Computed values

1. OH-terminated α-cristobalite SiO2(101) with 4.9 single Si-OH groups per nm², band of the symmetric C-H stretch of CH3 bonded to O (one mode per cell) at the reacting site after the step O-HfCl3* + MeOH → O-HfCl2(OMe)* + HCl (earlier: HfCl4 binds at O-H and loses Cl as HCl), 1.6 nm² supercell: rev-vdW-DF2 (remark: such values missed their lab check in r2SCAN+rVV10; the product may have lower forms) harm. freq. 2923 cm^-1